* tetragonal Ag$_{2}$AlBS$_{4}$ (#82): DFT (r2SCAN) pressure shift rate of the highest-frequency vibrational mode 9.5 cm-1/GPa, mode gamma of the highest-energy phonon 1.31, minimum mode Grüneisen parameter for frequencies at or above 50 cm-1 0.72, B 83 GPa
* orthorhombic Al$_{2}$O$_{5}$V (#63): r2SCAN+U and HSE06 frequency of the most intense IR-active phonon 553 cm^-1, infrared intensity I$_{IR}$ of the strongest IR-active phonon 2420 km/mol, total integrated IR intensity 8950 km/mol, highest LO frequency of the IR-active modes 944 cm^-1